{"formula": "amorphous SiO2 with 4.1 OH per nm²", "case": "tricarbonyl(cycloheptatriene)molybdenum adsorbed on a full inhibitor layer of acetic acid (bound by AcOH + OH* → C2H3O2* + H2O; 3.4 per nm²), less one molecule per cell,, 1.45 nm² cell", "xc": "transition-state theory on r2SCAN+rVV10", "remark": "not checked against measurements; one patch of a glass that a learned potential made; the slab has a lower form; with estimated vibrations", "Arrhenius activation energy for molecular desorption (250 °C) [eV]": 0.67, "log₁₀ of the Arrhenius prefactor for desorption of the intact molecule, in s⁻¹, at 250 °C": 17.9, "log10(k_des/s⁻¹) for molecular desorption at 150 °C": 9.9, "log10(k_des/s⁻¹) for molecular desorption at 250 °C": 11.5, "log10(k_des/s⁻¹) for molecular desorption at 350 °C": 12.5}